lithium hydroxide (LiOH) (P4/nmm, No. 129), neutral vacancy on the H sublattice, calculated in a cell of 24 atoms / PBEsol+D3(BJ) / net spin moment of the cell: 1 μB / largest spin moment on one atom: 0.806 μB
BaTa2O6 (C2/m), Mo substituting for Ta, 1 in 12 / r2SCAN meta-GGA / net spin moment of the cell: 1 μB